Computed values

| crystal | space group | theory | result |
|---|---|---|---|
| Rb3NbS4 | Pnma | r2SCAN+rVV10 | total magnetic moment per atom 0.0 Bohr magnetons per atom |
| Ru2Al2Si | P-3m1 | r²SCAN | total magnetic moment per atom 0.0 Bohr magnetons per atom |
| NaMgPd2 | P4/mmm | phonons alone in r2SCAN, at 300 K | electron λ_mfp (300 K, r2SCAN) 48.3 nm |
| BaOs4As12 | Im-3 | r²SCAN | volumetric mass density 9.35 g/cm³; ΔE vs. competing phases 20 meV/atom; cohesive energy Ec 4.42 eV/atom; density of states at the Fermi level 0.65 per eV per atom |
| KAuSnS4 | P-1 | r2SCAN+rVV10 | computed Kane energy at the minimum direct band gap 0.01 eV |
| Hf2GeTeSe | R3m | r2SCAN+rVV10 | volume per atom 24 Å^3/atom |
| BaMg2Al2N4 | C2/m | r²SCAN | ΔEf -1.2 eV/atom |
| KLu2F7 | Cmmm | r²SCAN | static dielectric constant κ 11 |